Calculated properties

the rubidium bismuth sulfide RbBiS2 (R-3m, #166) was studied in r2SCAN+rVV10, where its electron mass (in the ab plane) equals 0.20 m_e and its electron mass (along c) equals 2.1 m_e.